Computed values

| formula | space group | system | method | remark | result |
|---|---|---|---|---|---|
| Cu3Au-type Pt3In | - | arsenic substituting for indium (As_In), on 1 of 8 sublattice sites | HSE06 | - | DOS within ~0.4 eV of EF 0.517 states/eV per atom |
| Ta4Cr3C7 | #146 | - | r2SCAN+rVV10 | - | DOS within ~0.4 eV of EF 0.263 states/eV per atom; degree of spin polarisation around EF 12.36 %; maximum spin magnetic moment on a single atom 2.356 μ_B |
| MoFe4 | I4/m | neutral Fe vacancy, 25-atom cell | r²SCAN | doubtful | DOS within ~0.4 eV of EF 0.633 states/eV per atom; degree of spin polarisation around EF -8.94 %; total spin magnetic moment of the cell 42.51 μ_B; maximum spin magnetic moment on a single atom 2.622 μ_B |
| Mg3Y3AuAgCu | P3 | neutral Ag-on-Mg antisite, 27-atom cell | HSE06 | - | DOS within ~0.4 eV of EF 0.657 states/eV per atom |
| Hf4ZrC4 | I4/m | Si substituting for C, 1 in 16 | HSE06 | - | DOS within ~0.4 eV of EF 0.228 states/eV per atom |
| Ti2MoAl5 | #123 | - | LDA | - | DOS within ~0.4 eV of EF 0.749 states/eV per atom |
| La3YSb4 | Cmmm | neutral Sb vacancy (next to 4 La and 2 Y), 32-atom cell | r²SCAN | - | DOS within ~0.4 eV of EF 0.278 states/eV per atom |
| Ni23AsSi8 | P4/mmm | - | OFR2 | - | DOS within ~0.4 eV of EF 0.592 states/eV per atom |